RPBE//rev-vdW-DF2 gives an adlayer of OH on Co/Si-terminated CoSi2(110) (1.21 nm² cell) (remark: not checked against measurements; lies above a mixture of thinner and denser layers in rev-vdW-DF2) a mean formation energy per adsorbate (4.9 per nm², against H2O(g) and H2(g)) of -0.47 eV and a mean formation energy per adsorbate (6.6 per nm², against H2O(g) and H2(g)) of -0.43 eV.
RPBE//rev-vdW-DF2 gives an adlayer of NH on Si-terminated ZrSi2(021) (axes c < a < b) (0.92 nm² cell) (remark: not checked against measurements; the surface itself rearranges; may be far too high, as forms that rebuild the surface were set aside) a mean formation energy per adsorbate (15.3 per nm², against NH3(g) and H2(g)) of 0.13 eV and a mean formation energy per adsorbate (16.4 per nm², against NH3(g) and H2(g)) of 0.22 eV.
rev-vdW-DF2 gives the Si-terminated RhSi(011) surface (MnP type, axes b < a < c) with adsorbed H atoms (A = 1.58 nm²) (remark: not checked against measurements) a mean formation energy per adsorbate (24.0 per nm², against H2(g)) of 0.06 eV.
optB88-vdW//rev-vdW-DF2 predicts that an adlayer of atomic H on Mo/Si-terminated tetragonal MoSi2(110) (1.25 nm² cell) (remark: not checked against measurements) has a mean formation energy per adsorbate (22.4 per nm², against H2(g)) of -0.07 eV and a mean formation energy per adsorbate (24.0 per nm², against H2(g)) of 0.01 eV.
RPBE//rev-vdW-DF2 gives Si-terminated NiSi₂(111) with an adlayer of OH (A = 1.15 nm²) (remark: not checked against measurements; the surface itself rearranges; may be far too high, as forms that rebuild the surface were set aside) a mean formation energy per adsorbate (13.0 per nm², against H2O(g) and H2(g)) of -0.57 eV and a mean formation energy per adsorbate (15.6 per nm², against H2O(g) and H2(g)) of -0.44 eV.
RPBE//rev-vdW-DF2 gives CHC overlayer on NiSi(111) with both Ni and Si exposed (A = 1.16 nm²) (remark: not checked against measurements; the surface itself rearranges) a mean formation energy per adsorbate (10.4 per nm², against CH4(g) and H2(g)) of 4.43 eV.
r²SCAN+rVV10//rev-vdW-DF2 gives an adlayer of atomic F on Ni-terminated δ-Ni2Si(100) (axes b < a < c) (1.05 nm² cell) (remark: not checked against measurements; the surface itself rearranges) a mean formation energy per adsorbate (5.7 per nm², against F2(g)) of -3.63 eV, a mean formation energy per adsorbate (7.6 per nm², against F2(g)) of -3.60 eV, a mean formation energy per adsorbate (9.6 per nm², against F2(g)) of -3.51 eV and a mean formation energy per adsorbate (11.5 per nm², against F2(g)) of -3.48 eV.
RPBE//rev-vdW-DF2 gives an adlayer of CH3C on N/Ti-terminated TiN(100) (1.07 nm² cell) (remark: not checked against measurements) a mean formation energy per adsorbate (7.5 per nm², against CH4(g) and H2(g)) of 3.96 eV, a mean formation energy per adsorbate (8.4 per nm², against CH4(g) and H2(g)) of 4.12 eV, a mean formation energy per adsorbate (9.3 per nm², against CH4(g) and H2(g)) of 4.30 eV and a mean formation energy per adsorbate (11.2 per nm², against CH4(g) and H2(g)) of 4.64 eV.
optB88-vdW//rev-vdW-DF2 predicts that CHC(ads) on Ir(111) (A = 1.03 nm²) (remark: the surface itself rearranges; at best metastable in rev-vdW-DF2; a forced packing, past saturation) has a mean formation energy per adsorbate (9.7 per nm², against CH4(g) and H2(g)) of 3.69 eV.
optB88-vdW//rev-vdW-DF2 gives CHC(ads) on Ru(0001) (A = 1.02 nm²) (remark: at best metastable in rev-vdW-DF2; a forced packing, past saturation) a mean formation energy per adsorbate (10.8 per nm², against CH4(g) and H2(g)) of 3.50 eV.
rev-vdW-DF2 predicts that Al-terminated Al₃Ta(110) with an adlayer of CH (A = 1.4 nm²) (remark: not checked against measurements; the surface itself rearranges) has a mean formation energy per adsorbate (8.6 per nm², against CH4(g) and H2(g)) of 1.64 eV, a mean formation energy per adsorbate (9.3 per nm², against CH4(g) and H2(g)) of 1.68 eV and a mean formation energy per adsorbate (10.0 per nm², against CH4(g) and H2(g)) of 1.72 eV.
optB88-vdW//rev-vdW-DF2 gives Si-terminated NbSi₂(10-12) with an adlayer of NH₂ (A = 1.53 nm²) (remark: not checked against measurements; the surface itself rearranges; at best metastable in rev-vdW-DF2; may be far too high, as forms that rebuild the surface were set aside) a mean formation energy per adsorbate (14.3 per nm², against NH3(g) and H2(g)) of -0.39 eV.
r²SCAN+rVV10//rev-vdW-DF2 gives I overlayer of adatoms on Si-terminated Mo₃Si(110) (A = 1.35 nm²) (remark: not checked against measurements) a mean formation energy per adsorbate (7.4 per nm², against I2(g)) of -1.36 eV.
rev-vdW-DF2 predicts that an adlayer of CN on Si-terminated HfSi(210) (axes b < c < a) (1.07 nm² cell) (remark: not checked against measurements; the surface itself rearranges; at best metastable in rev-vdW-DF2; may be far too high, as forms that rebuild the surface were set aside) has a mean formation energy per adsorbate (11.2 per nm², against CH4(g), NH3(g) and H2(g)) of 2.74 eV.
rev-vdW-DF2 gives an adlayer of Cp on Si-terminated tetragonal WSi2(112) (A = 1.66 nm²) (remark: not checked against measurements) a mean formation energy per adsorbate (0.6 per nm², against CH4(g) and H2(g)) of 4.78 eV, a mean formation energy per adsorbate (1.2 per nm², against CH4(g) and H2(g)) of 4.79 eV, a mean formation energy per adsorbate (1.8 per nm², against CH4(g) and H2(g)) of 4.92 eV, a mean formation energy per adsorbate (2.4 per nm², against CH4(g) and H2(g)) of 4.96 eV, a mean formation energy per adsorbate (3.0 per nm², against CH4(g) and H2(g)) of 5.07 eV and a mean formation energy per adsorbate (3.6 per nm², against CH4(g) and H2(g)) of 5.10 eV.
r²SCAN+rVV10//rev-vdW-DF2 predicts that the OH-covered Si-terminated C49-TiSi₂(021) surface (cell axes a < c < b) (A = 1.36 nm²) (remark: not checked against measurements; the surface itself rearranges; lies above a mixture of thinner and denser layers in rev-vdW-DF2) has a mean formation energy per adsorbate (14.7 per nm², against H2O(g) and H2(g)) of -1.18 eV.
r²SCAN+rVV10//rev-vdW-DF2 predicts that BH(ads) on Mo(110) (A = 1.12 nm²) (remark: at best metastable in rev-vdW-DF2) has a mean formation energy per adsorbate (23.2 per nm², against BH3(g) and H2(g)) of -1.46 eV.
rev-vdW-DF2 predicts that CH₃C overlayer on Ti₅Si₃(0001) with both Si and Ti exposed (A = 1.44 nm²) (remark: not checked against measurements) has a mean formation energy per adsorbate (4.2 per nm², against CH4(g) and H2(g)) of 1.19 eV.
optB88-vdW//rev-vdW-DF2 predicts that an adlayer of BH on Co(0001) (0.85 nm² cell) (remark: not checked against measurements) has a mean formation energy per adsorbate (1.2 per nm², against BH3(g) and H2(g)) of -1.16 eV, a mean formation energy per adsorbate (4.7 per nm², against BH3(g) and H2(g)) of -1.38 eV, a mean formation energy per adsorbate (7.1 per nm², against BH3(g) and H2(g)) of -1.40 eV, a mean formation energy per adsorbate (11.8 per nm², against BH3(g) and H2(g)) of -1.35 eV, a mean formation energy per adsorbate (14.1 per nm², against BH3(g) and H2(g)) of -1.35 eV and a mean formation energy per adsorbate (18.8 per nm², against BH3(g) and H2(g)) of -1.30 eV.
RPBE//rev-vdW-DF2 predicts that CH(ads) on Rh(111) (A = 1.01 nm²) has a mean formation energy per adsorbate (13.9 per nm², against CH4(g) and H2(g)) of 1.68 eV and a mean formation energy per adsorbate (15.9 per nm², against CH4(g) and H2(g)) of 1.86 eV.
rev-vdW-DF2 predicts that F/ε-TaN(10-11) (atomic adlayer, N-terminated substrate) (A = 1.12 nm²) (remark: not checked against measurements) has a mean formation energy per adsorbate (0.9 per nm², against F2(g)) of -5.08 eV, a mean formation energy per adsorbate (3.6 per nm², against F2(g)) of -5.07 eV, a mean formation energy per adsorbate (7.1 per nm², against F2(g)) of -4.75 eV, a mean formation energy per adsorbate (10.7 per nm², against F2(g)) of -4.44 eV and a mean formation energy per adsorbate (12.5 per nm², against F2(g)) of -4.22 eV.
optB88-vdW//rev-vdW-DF2 gives an adlayer of OH on W(110) (1.14 nm² cell) a mean formation energy per adsorbate (12.3 per nm², against H2O(g) and H2(g)) of -1.30 eV, a mean formation energy per adsorbate (14.1 per nm², against H2O(g) and H2(g)) of -1.26 eV and a mean formation energy per adsorbate (14.9 per nm², against H2O(g) and H2(g)) of -1.16 eV.
rev-vdW-DF2 gives Si-terminated PtSi(011) bearing a CHC adlayer (axes b < a < c) (A = 1.58 nm²) (remark: not checked against measurements; the surface itself rearranges) a mean formation energy per adsorbate (7.6 per nm², against CH4(g) and H2(g)) of 3.86 eV, a mean formation energy per adsorbate (10.1 per nm², against CH4(g) and H2(g)) of 4.06 eV and a mean formation energy per adsorbate (10.8 per nm², against CH4(g) and H2(g)) of 4.10 eV.
optB88-vdW//rev-vdW-DF2 gives an adlayer of CH3O on Al-terminated RuAl(100) (1.07 nm² cell) (remark: not checked against measurements; the surface itself rearranges; at best metastable in rev-vdW-DF2; a forced packing, past saturation; may be far too high, as forms that rebuild the surface were set aside) a mean formation energy per adsorbate (14.0 per nm², against CH4(g), H2O(g) and H2(g)) of 0.73 eV and a mean formation energy per adsorbate (14.9 per nm², against CH4(g), H2O(g) and H2(g)) of 0.98 eV.
optB88-vdW//rev-vdW-DF2 gives an adlayer of CH3O on Ru/Si-terminated CsCl-type RuSi(110) (0.97 nm² cell) (remark: not checked against measurements; the surface itself rearranges; at best metastable in rev-vdW-DF2; may be far too high, as forms that rebuild the surface were set aside) a mean formation energy per adsorbate (10.3 per nm², against CH4(g), H2O(g) and H2(g)) of 0.61 eV, a mean formation energy per adsorbate (11.3 per nm², against CH4(g), H2O(g) and H2(g)) of 0.81 eV and a mean formation energy per adsorbate (12.3 per nm², against CH4(g), H2O(g) and H2(g)) of 1.02 eV.
r²SCAN+rVV10//rev-vdW-DF2 predicts that SiH(ads) on Ni(111) (A = 0.85 nm²) (remark: not checked against measurements) has a mean formation energy per adsorbate (1.2 per nm², against SiH4(g) and H2(g)) of -1.13 eV, a mean formation energy per adsorbate (4.7 per nm², against SiH4(g) and H2(g)) of -1.30 eV, a mean formation energy per adsorbate (7.1 per nm², against SiH4(g) and H2(g)) of -1.34 eV, a mean formation energy per adsorbate (9.4 per nm², against SiH4(g) and H2(g)) of -1.36 eV, a mean formation energy per adsorbate (11.8 per nm², against SiH4(g) and H2(g)) of -1.15 eV and a mean formation energy per adsorbate (18.9 per nm², against SiH4(g) and H2(g)) of -0.28 eV.
rev-vdW-DF2 predicts that an adlayer of MeCp on Al/Sc-terminated Al3Sc(111) (A = 1.16 nm²) (remark: not checked against measurements; the surface itself rearranges) has a mean formation energy per adsorbate (3.4 per nm², against CH4(g) and H2(g)) of 5.43 eV.
rev-vdW-DF2 predicts that an atomic H overlayer on Si-terminated IrSi(011), with axes b < a < c (A = 1.57 nm²) (remark: not checked against measurements; at best metastable in rev-vdW-DF2) has a mean formation energy per adsorbate (20.3 per nm², against H2(g)) of -0.20 eV, a mean formation energy per adsorbate (22.9 per nm², against H2(g)) of -0.11 eV and a mean formation energy per adsorbate (23.5 per nm², against H2(g)) of -0.07 eV.
RPBE//rev-vdW-DF2 gives atomic N adlayer on Cu(111) (A = 0.9 nm²) (remark: the surface itself rearranges; at best metastable in rev-vdW-DF2; may be far too high, as forms that rebuild the surface were set aside) a mean formation energy per adsorbate (8.9 per nm², against N2(g)) of 1.67 eV and a mean formation energy per adsorbate (11.1 per nm², against N2(g)) of 1.93 eV.
rev-vdW-DF2 predicts that an adlayer of CHC on Al-terminated γ-TiAl(110) (A = 1.37 nm²) (remark: not checked against measurements; the surface itself rearranges) has a mean formation energy per adsorbate (8.8 per nm², against CH4(g) and H2(g)) of 2.87 eV.
rev-vdW-DF2 predicts that the carbon adatom layer on (010)-oriented ScSi with Sc/Si surface termination (axes chosen so that c < a < b) (A = 1.16 nm²) (remark: not checked against measurements; the surface itself rearranges; may be far too high, as forms that rebuild the surface were set aside) has a mean formation energy per adsorbate (10.3 per nm², against CH4(g) and H2(g)) of 2.05 eV.
RPBE//rev-vdW-DF2 predicts that an adlayer of CH3O on Al/Rh-terminated RhAl(110) (1.01 nm² cell) (remark: not checked against measurements; the surface itself rearranges) has a mean formation energy per adsorbate (7.9 per nm², against CH4(g), H2O(g) and H2(g)) of 1.23 eV, a mean formation energy per adsorbate (8.9 per nm², against CH4(g), H2O(g) and H2(g)) of 1.28 eV and a mean formation energy per adsorbate (9.9 per nm², against CH4(g), H2O(g) and H2(g)) of 1.49 eV.